First-principles data

* RuRh8, (100) film, about 8 Å thick ({110} on the underlying cubic axes), with Au for the outermost Rh: GGA-PBEsol work function 5.3 eV
* Ru4Rh3Ni in P-6m2, Fe substituting for Rh (next to 6 Rh and 6 Ru), 16.7% Fe: GGA-PBEsol lattice constant a 2.670 Å, lattice constant c 16.71 Å, mean distance from the doped site to its 12 nearest neighbours 2.592 Å, change in volume per atom -1.579 %
* hexagonal BaPd2Ge in P6_3/mmc, no. 194, neutral vacant Ge site (Va(Ge)), 32-atom host supercell: r2SCAN+SOC density of states within about 0.4 eV of the Fermi level 0.529 states/eV per atom
* cubic HfS2 in Fd-3m, no. 227, (001) face, slab thickness = 12.8 Å: GGA-PBEsol surface energy 0.6 J/m2
* rhombohedral BaZn2Al in R-3m, no. 166, (11-20) face, slab thickness = 4.4 Å: r²SCAN work function 3.3 eV
* cubic Pu3Ga in Pm-3m, no. 221, (111) face, slab thickness = 7.7 Å: GGA-PBEsol (remark: not the ground state) density of states within about 0.2 eV of the Fermi level 3.890 states/eV per atom, spin polarisation near the Fermi level 76.17 %
* monoclinic SrCu3Ge2 in C2/m, no. 12, (110) face, slab thickness = 7.8 Å: GGA-PBEsol surface energy 1.2 J/m2
* tetragonal CeSi2 in I4_1/amd, no. 141, (110) face, slab thickness = 5.7 Å: r²SCAN work function 3.6 eV
* TaMo3Se6Te2 in P-6m2: HSE (remark: doubtful: it includes the strain energy of another functional's geometry) formation energy -0.6 eV/atom
* tetragonal CrPdAu2 in P4/mmm, no. 123: optB86b-vdW density of states within about 0.4 eV of the Fermi level 0.697 states/eV per atom, spin polarisation near the Fermi level 78.48 %, largest spin moment on one atom 3.611 μB
* trigonal Nb3V8Al in P3m1, no. 156, neutral Al on the Nb site (Al(Nb)) (next to 4 Nb and 12 V), 36-atom host supercell: HISS density of states within about 0.4 eV of the Fermi level 0.763 states/eV per atom
* orthorhombic PdNiTe in Pnma, no. 62, (010) face, slab thickness = 3.7 Å: r²SCAN surface energy 0.7 J/m2
* hexagonal Mo2Ir3Rh3 in P-6m2, no. 187: r2SCAN+rVV10+SOC density of states within about 0.4 eV of the Fermi level 0.716 states/eV per atom
* Hg3Zn5SSe7 in Pm, neutral Li interstitial, 32-atom cell, from the pure elements: r²SCAN formation energy -0.3 eV
* trigonal ordered In0.75Al0.25As in P3m1, no. 156, (11-20) face, slab thickness = 10.5 Å: optPBE-vdW (remark: doubtful: it includes the strain energy of another functional's geometry) surface energy 0.5 J/m2
* bandylite (H4CuBO4Cl), substitutional Al impurity at the B site (Al(B)), 1 out of 4: r2SCAN+D3(BJ) net spin moment of the cell 4 μB, largest spin moment on one atom 0.747 μB
* rhombohedral SrCaPtAl in R3m, no. 160: HSE density of states within about 0.2 eV of the Fermi level 0.604 states/eV per atom, mean Fermi velocity 5.540 10⁵ m/s
* tetragonal Lu2Cu2In in P4/mbm, no. 127, (101) face, slab thickness = 9.8 Å: r2SCAN+SOC (remark: doubtful) density of states within about 0.2 eV of the Fermi level 0.650 states/eV per atom
* rhombohedral ordered Sn0.25Ge0.75 in R-3, no. 148, (10-10) face, slab thickness = 9.0 Å: r²SCAN work function 4.4 eV
* rhombohedral ordered Hg0.5Mg0.5Te in R3m, no. 160, (11-20) face, slab thickness = 4.6 Å: r²SCAN surface energy 0.2 J/m2
* tetragonal Na2MgSnSe4 in I-4, no. 82, (100) face, slab thickness = 13.8 Å: GGA-PBEsol electron affinity 4.1 eV
* orthorhombic CuZnAs in Cmc2_1, no. 36, substitutional Si impurity at the As site (Si(As)), 1 out of 8: r2SCAN+D3(BJ)-ATM substitution energy 0.4 eV
* Sc3ZnAl3Si2 in P-62m, (10-10) surface, 11.6 Å film: HISS theoretical band gap 0.0 eV
* rock-salt NbC: LDA density of states within about 0.4 eV of the Fermi level 0.386 states/eV per atom